Task: estimate the dielectric-dependent PBE0 result for amorphous Ge0.9Be0.1O1.9 on 4H-SiC (remark: a learned potential made the glass).
Answer: computed insulator bandgap Eg 6.750 eV

Task: estimate the r²SCAN+rVV10 with HSE06 band edges result for SiO2(100) (P43212) deposited on trigonal Ge2Sb2Te5(0001).
Answer: valence-band edge of SiO2 above that of Ge2Sb2Te5 -3.55 eV and conduction-band edge of SiO2 above that of Ge2Sb2Te5 3.71 eV

Q: What does r²SCAN with HSE06 band edges give for the 4H-SiC(0001)–ZrSi2 interface (remark: this method failed its lab check)?
A: The n-type Schottky barrier height is 0.78 eV and the p-type Schottky barrier height is 2.35 eV.

Task: estimate the r²SCAN+rVV10 with HSE06 band edges result for TiAl(101) on top of ZrO2(001) (tetragonal zirconia structure).
Answer: n-type Schottky barrier height 0.91 eV